* rhombohedral lanthanum aluminium oxide, (H_i + Si_Al) complex: PBE0 (remark: Si_Al–H_i(+2) is lower with its parts further apart) (0/+2) transition level above the valence band 4.45 eV